First-principles data

* cubic Rh (space group Fm-3m), shear plane (110), shear direction [001], remaining stresses zero: r2SCAN meta-GGA (remark: run without spin, though a magnetic state lies lower at the highest stress) distance between the Rh-Rh neighbours that the load stretches most (at 0% shear strain) 2.687 Å, distance between the Rh-Rh neighbours that the load stretches most (at 1.4% shear strain) 2.701 Å, distance between the Rh-Rh neighbours that the load stretches most (at 3.5% shear strain) 2.722 Å, distance between the Rh-Rh neighbours that the load stretches most (at 7% shear strain) 2.760 Å, distance between the Rh-Rh neighbours that the load stretches most (at 10.5% shear strain) 2.800 Å